Calculated properties

crystal & system & functional & remark & ΔE_f (vs. CH4(g), H2O(g), H2(g)) [eV] \\
\hline
CH3O* on Ir(111) at an acac precoverage of 1.9 nm⁻² & 1.61 nm² cell, acac: acetylacetonate & rev-vdW-DF2 & this method missed its lab check on clean surfaces & 0.97 \\